First-principles data

PBE0-D3(BJ)/SMD//B3LYP-D4 run on aqueous cleavage of the In-O bond of In(OH)2(H2O)-OSn(OH)3 (a cluster model of an oxide of In, Ga, Zn or Sn, such as IGZO or ITO) by HF2⁻, with 3 extra explicit water molecules and 1 M etchant, route where the new group first attaches to the metal (remark: this method missed its lab check; includes the metal's uptake of water; the metal may hold too few waters; forms with a further bridge, which can be much lower, were left out) finished: Gibbs energy of the product complex relative to the separated reactants (25 °C) = -93.1 kJ/mol
r2SCAN-D4/SMD//B3LYP-D4 run on titanium–oxygen bond rupture by the combined action of HF and H3O⁺ in water for the TiF3–OSi(OH)3 cluster representing titanium silicate, route starting with metal binding of the new group, in 1 M pre-associated etchant with 3 extra explicit solvent waters (remark: this method missed its lab check; includes the metal's uptake of water; the metal may hold too few waters; forms with a further bridge, which can be much lower, were left out) finished: Gibbs energy of the product complex relative to the separated reactants (25 °C) = -34.5 kJ/mol